At the HISS level, iron diantimonide (FeSb₂) (I4/mcm) (at the lattice parameters of FeBi₂) (remark: doubtful) shows a lowest optical-branch frequency at the BZ center (negative for an imaginary mode) of -47.12 1/cm.